Crystal & Space group & Method & Mean electron effective mass [electron masses] \\
\hline
Sc2GaAlO6 & R3, No. 146 & DFT-PBEsol & 0.61 \\